We ran r2SCAN+rVV10 on the reaction H2(g) + Cl* → H* + HCl(g) (exchange with a surface group; the two bonds swap partners) at a surface Si atom on chlorine-covered silicon (001)-2×1 surface with its in-plane lattice parameter changed by +1.5% (2.44 nm² cell) (remark: not checked against measurements) and found that its ΔE_ads before reaction (negative if bound) is -0.03 eV, its energy of reaction between isolated reactants and isolated products is 0.79 eV, its reaction energy from separated reactants to adsorbed products, before desorption is 0.65 eV and its desorption energy of the gaseous product is 0.14 eV.
When the reaction O-Zr(C5H5)(NMe2)2* + NH3 → O-Zr(C5H5)(NH2)(NMe2)* + HNMe2 (co-reactant's ligand exchange; following O-H* + ZrCp(NMe2)3 → O-Zr(C5H5)(NMe2)2* + HNMe2; the grafted Zr is bonded to one O of the surface) on α-cristobalite SiO2(101) with 4.9 Q3 silanols (single Si-OH) per nm² (1.63 nm² cell) is calculated with rev-vdW-DF2//r2SCAN+rVV10 (remark: not checked against measurements), the ΔE_ads before reaction (negative if bound) is -0.68 eV and the E_rxn at the most stable site found (separated products vs. separated reactants) is 0.13 eV.